r2SCAN+rVV10 with HSE06 band edges run on 1L-MoSe2/IrTe2 (remark: this method failed a lab check: a barrier's change between two contacts, against spectra) finished: electron barrier = 0.973 eV, hole barrier = 0.832 eV
r2SCAN+rVV10 with HSE06 band edges run on Hf(10-10)/CdP2(100) stack, fit 2 (remark: this method failed a lab check: a barrier's change between two metals on one substrate) finished: electron barrier = 0.767 eV, hole barrier = 1.35 eV
r2SCAN+rVV10 with HSE06 band edges run on Tc(0001)/rhombohedral LaAlO3(0001) stack (remark: this method failed a lab check: a barrier's change between two metals on one substrate) finished: electron barrier = 1.46 eV, hole barrier = 3.78 eV
r2SCAN+rVV10 with HSE06 band edges run on Pt3Ge(112)/AlAs(110) stack (remark: this method failed a lab check: a barrier's change between two metals on one substrate) finished: electron barrier = 0.779 eV, hole barrier = 1.20 eV
r2SCAN+rVV10 with HSE06 band edges run on TaO2(100)/MgCN2(01-12) stack, fit 2 (remark: this method failed a lab check: a barrier's change between two metals on one substrate) finished: electron barrier = 3.09 eV, hole barrier = 1.94 eV
r2SCAN+rVV10 with HSE06 band edges run on Au(111)/NaNO3(10-14) stack, fit 2 (remark: this method failed a lab check: a barrier's change between two metals on one substrate) finished: electron barrier = 1.89 eV, hole barrier = 3.24 eV
r2SCAN+rVV10 with HSE06 band edges run on Cr2AlC(0001)/cubic ZnS(111)A stack (remark: this method failed a lab check: a barrier's change between two metals on one substrate) finished: electron barrier = 0.763 eV, hole barrier = 2.64 eV
r2SCAN+rVV10 with HSE06 band edges run on SrTl(110)/CuAlS2(101) stack (remark: this method failed a lab check: a barrier's change between two metals on one substrate) finished: electron barrier = 1.60 eV, hole barrier = 1.53 eV